Simulation summary

With r²SCAN+rVV10, we obtain for Cl$_{4}$Cu$_{2}$Pd (#14) an enthalpy of formation of -0.66 eV per atom.
With r2SCAN meta-GGA, we obtain for ScPd2Sn (P63/mmc) (no spin) an enthalpy of formation of -0.83 eV per atom.